Simulation summary

Calculations on Y₃ZrO (space group Pm3̄m, cubic) with OFR2 yield a density of states within about 0.4 eV of the Fermi level of 1.206 states/eV per atom.
Calculations on a Pd substitutional on Pt (Pd_Pt) (site 1 of 4) in Ca₂Pt₇ZnP₃ (space group I4̄m2, tetragonal) (1 in 14) with HISS yield a density of states within about 0.4 eV of the Fermi level of 0.220 states/eV per atom.
With HSE12s, we obtain for a neutral H interstitial in Hf2N (space group Pnnm) (24-atom cell) a density of states within about 0.4 eV of the Fermi level of 0.313 states/eV per atom.
With DFT (LDA), we obtain for cobalt monosilicide (CoSi) (space group C2/m, monoclinic) a density of states within about 0.4 eV of the Fermi level of 0.572 states/eV per atom.
With DFT-PBEsol, we obtain for SrCaAg (space group P-1) a density of states within about 0.4 eV of the Fermi level of 0.813 states/eV per atom.
Calculations on a neutral C vacancy defect (Vac_C) (next to 4 Nb and 2 Ta) in TiNb₂TaC₄ (space group P4/mmm, tetragonal) (32-atom cell) with DFT-PBEsol yield a density of states within about 0.4 eV of the Fermi level of 0.327 states/eV per atom.
Calculations on a neutral Cu-on-S antisite defect (Cu_S) in copper disulfide (CuS₂) (space group R3̄m, rhombohedral) (24-atom cell) with r²SCAN+D3(BJ) yield a density of states within about 0.4 eV of the Fermi level of 0.383 states/eV per atom.
Calculations on Hg substituting for Zn in SrPtCuZn (space group R3m) (1 in 8) with HSE12s (remark: doubtful) yield a density of states within about 0.4 eV of the Fermi level of 0.325 states/eV per atom.
With r²SCAN+SOC, we obtain for a Cd substitutional on Ga (Cd_Ga) in ScAuGa (space group P6̄m2, hexagonal) (1 in 12) a density of states within about 0.4 eV of the Fermi level of 0.436 states/eV per atom.
With DFT-PBEsol, we obtain for SrCaIrAuIn4 (space group P1) a density of states within about 0.4 eV of the Fermi level of 0.457 states/eV per atom and an energy of mixing from Sr2IrAuIn4 and Ca2IrAuIn4 in the Amm2 structure of 3.544 meV/atom.
With rMS-RPBEl, we obtain for a Hg substitutional on Al (Hg_Al) (next to 6 Ni) in ZrNiCuAl (space group P3̄m1, trigonal) (1 in 8) a density of states within about 0.4 eV of the Fermi level of 0.565 states/eV per atom.
Calculations on a neutral Rh-on-Cu antisite in ScRhCu2 (space group P4/mmm) (32-atom cell) with DFT-r2SCAN yield a density of states within about 0.4 eV of the Fermi level of 0.180 states/eV per atom.